First-principles data

When the reaction Ru(tmm)(CO)3 → Ru(CO)3* + tmm* (Ru(tmm)(CO)3 = tricarbonyl(trimethylenemethane)ruthenium) on Ru(0001), with a full layer of H in fcc hollows (1.01 nm² cell) is calculated with r2SCAN+rVV10 (remark: this method missed its lab check on barriers; the saddle may be that of another motion), the Ea from the adsorbed state is 1.60 eV and the transition-state energy relative to the separated reactants is 1.07 eV. When the reaction O-[C4H12NSi]* + MoO2(acac)2 → O-MoO(acac)2(O[C4H12NSi])* (MoO2(acac)2 = bis(acetylacetonato)dioxomolybdenum) at a full inhibitor layer of bis(dimethylamino)dimethylsilane (bound by SiMe2(NMe2)2 + H* → SiC4H12N* + C2H7N; 1.8 per nm²) on amorphous Al2O3 with 7.2 OH per nm² (1.11 nm² cell) is calculated with HSE06-D3(BJ)//r2SCAN+rVV10 (remark: not checked against measurements; crowded by its periodic images; one patch of a glass that a learned potential made; the slab has a lower form), the Ea from the adsorbed state is 2.99 eV. When the reaction O-H* + MoO2Cl2 → O-MoO2Cl* + HCl at a full inhibitor layer of pyridine (bound by pyridine → C5H4N* + H*; 2.0 per nm²), less one molecule per cell, on amorphous MoO₃, OH coverage 4.1 nm⁻² (native MoOx model) (1.46 nm² cell) is calculated with rev-vdW-DF2//r2SCAN+rVV10 (remark: not checked against measurements; a lower path may exist; from a constrained structure, not a true saddle; its electronic state is in doubt; one patch of a glass that a learned potential made; the constraint may raise the top), the Ea from the adsorbed state is 1.09 eV. When the reaction N-H* + Hf(MeCp)2Me(OMe) → N-Hf(MeCp)2(OMe)* + CH4 (Hf(MeCp)2Me(OMe) = methoxo(methyl)bis(methylcyclopentadienyl)hafnium) on dimerized Si(100)-(2×1) slab bearing one NH₂ per dimer along one side of the row and one H per dimer along the other (1.18 nm² cell) is calculated with ωB97M-V//r2SCAN+rVV10 (remark: r2SCAN+rVV10 missed its lab check on barriers; crowded by its periodic images), the Ea from the adsorbed state is 1.22 eV. When the reaction [C2H6N]* + Ru(EtCp)(NC4H4) → EtCp* + [C2H6N]Ru(NC4H4) (Ru(EtCp)(NC4H4) = (ethylcyclopentadienyl)(pyrrolyl)ruthenium) at a full inhibitor layer of bis(dimethylamino)dimethylsilane (bound by SiMe2(NMe2)2 → SiC4H12N* + C2H6N*; 1.1 per nm²) on bare TiN(100) (1.78 nm² cell) is calculated with optB88-vdW//r2SCAN+rVV10 (remark: not checked against measurements; from a constrained structure, not a true saddle; its electronic state is in doubt), the Ea from the adsorbed state is 3.86 eV. When the reaction Si-H* + MoCl5 → Si-MoCl4* + HCl on β-Si₃N₄(0001) with 6.0 Si-H/nm² and 6.0 NH/nm² (1.50 nm² cell) is calculated with r2SCAN+rVV10 (remark: this method missed its lab check on barriers; an approximate top, which may be no true saddle; includes a rearrangement of the surface; the adsorbed molecule has a nearly broken bond), the Ea from the adsorbed state is 1.60 eV. When the reaction C5H7O2* + H2O → Hacac + OH* at a full inhibitor layer of acetylacetone (enol) (bound by Hacac + OH* → C5H7O2* + H2O; 3.3 per nm²) on a-HfO₂ slab with 6.7 surface OH per nm² (1.19 nm² cell) is calculated with optB88-vdW//r2SCAN+rVV10 (remark: r2SCAN+rVV10 missed its lab check on layers' densities and losses; a lower path may exist; one patch of a glass that a learned potential made; the saddle may be that of another motion), the Ea from the adsorbed state is 1.97 eV and the transition-state energy relative to the separated reactants is 1.08 eV. When the reaction HfCp(NMe2)3 → C11H22HfN3* + H* (by C-H scission; HfCp(NMe2)3 = (cyclopentadienyl)tris(dimethylamido)hafnium) at a full inhibitor layer of aniline (bound by aniline → C6H6N* + ½ H2; 2.7 per nm²), less one molecule per cell, on W (110), bare (1.48 nm² cell) is calculated with optB88-vdW//r2SCAN+rVV10 (remark: not checked against measurements; an unconfirmed saddle; its electronic state is in doubt), the Ea from the adsorbed state is 0.52 eV. We ran rev-vdW-DF2//r2SCAN+rVV10 on the reaction C4H12NOSi* + H* → C4H13NOSi at a full inhibitor layer of bis(dimethylamino)dimethylsilane (bound by SiMe2(NMe2)2 + H* → SiC4H12N* + C2H7N; 1.9 per nm²) on disordered RuO₂ on Ru(0001) with an OH density of 3.8 nm⁻² (ruthenium native-oxide model) (1.57 nm² cell) (remark: r2SCAN+rVV10 missed its lab check on layers' densities and losses; its electronic state is in doubt; one patch of a glass that a learned potential made) and found that its reaction barrier is 0.41 eV, its ΔEr (products adsorbed on the surface) is 0.31 eV, its reaction energy with products at infinite separation is 1.77 eV and its E_des of the gaseous product is 1.46 eV. We ran rev-vdW-DF2//r2SCAN+rVV10 on the reaction Si-H* + HfCp(NMe2)3 → Si-NMe2* + HfH(C5H5)(NMe2)2 (HfCp(NMe2)3 = (cyclopentadienyl)tris(dimethylamido)hafnium) on (101)-oriented α-cristobalite SiO₂ with surface Si–H species at an areal density of 4.9 nm⁻² (1.63 nm² cell) (remark: r2SCAN+rVV10 missed its lab check on barriers) and found that its Ea from the adsorbed state is 0.85 eV and its transition-state energy relative to the separated reactants is 0.29 eV. We ran HSE06-D3(BJ)//r2SCAN+rVV10 on the reaction Ru(cymene)(chd) → C16H21Ru* + H* (by C-H scission, and then H2O leaves to the gas, taking the surface's OH with it; Ru(cymene)(chd) = (1,3-cyclohexadiene)(p-cymene)ruthenium) on wurtzite CoO(0001) with 5.7 bridging OH per nm² (a model of cobalt's native oxide) (1.40 nm² cell) (remark: r2SCAN+rVV10 missed its lab check on barriers; a lower path may exist) and found that its Ea from the adsorbed state is 1.33 eV and its transition-state energy relative to the separated reactants is 0.12 eV. When the reaction C4H12NSi* + H2O → C4H13NSi + OH* at a full inhibitor layer of bis(dimethylamino)dimethylsilane (bound by SiMe2(NMe2)2 → SiC4H12N* + C2H6N*; 1.3 per nm²) on clean C54-TiSi₂(001) (1.57 nm² cell) is calculated with RPBE//r2SCAN+rVV10 (remark: r2SCAN+rVV10 missed its lab check on layers' densities and losses; the slab has a lower form), the Ea from the adsorbed state is 0.46 eV, the transition-state energy relative to the separated reactants is 0.37 eV, the reaction energy with the products still adsorbed, referenced to the separated reactants is -0.71 eV, the overall energy change of reaction from isolated reactants to isolated products is -1.23 eV and the E_des of the gaseous product is -0.51 eV. When the reaction Ru(dmbd)(CO)3 → RuC9H10O3* (in which the surface's O-H bond parts; Ru(dmbd)(CO)3 = tricarbonyl(2,3-dimethylbutadiene)ruthenium) on hydroxylated wurtzite ZnO(0001) (5.6 bridging OH/nm²) (1.08 nm² cell) is calculated with HSE06-D3(BJ)//r2SCAN+rVV10 (remark: r2SCAN+rVV10 missed its lab check on barriers; a lower, reacted state exists; the polar slab has an unscreened field), the Ea from the adsorbed state is 0.63 eV. When the reaction HfCpCl3 → Hf(C5H5)Cl2* + Cl* (HfCpCl3 = trichloro(cyclopentadienyl)hafnium) on pristine cubic TaN(100), distorted (1.54 nm² cell) is calculated with RPBE//r2SCAN+rVV10 (remark: r2SCAN+rVV10 missed its lab check on barriers; a structure isn't fully relaxed; its electronic state is in doubt; the ideal slab's distortion is peculiar to this cell), the Ea from the adsorbed state is 0.88 eV and the transition-state energy relative to the separated reactants is -0.29 eV. We ran ωB97M-V//r2SCAN+rVV10 on the reaction Si-H* + PH2(tBu) → Si-PH(tBu)* + H2 (PH2(tBu) = (tert-butyl)phosphine) on Si₀.₅Ge₀.₅(100)-(2×1):H (1 H per dimer atom) (1.22 nm² cell) (remark: r2SCAN+rVV10 missed its lab check on barriers; one random arrangement of the alloy) and found that its Ea from the adsorbed state is 2.28 eV and its transition-state energy relative to the separated reactants is 1.82 eV. When the reaction [C5H4N]* + MoO2Cl2 → Cl* + [C5H4N]MoO2Cl* at a full inhibitor layer of pyridine (bound by pyridine → C5H4N* + ½ H2; 4.2 per nm²) on Pt (111), bare (1.67 nm² cell) is calculated with optB88-vdW//r2SCAN+rVV10 (remark: not checked against measurements; an unconfirmed saddle; the adsorbed precursor is ionized, so this holds only at about one per cell), the Ea from the adsorbed state is 1.97 eV.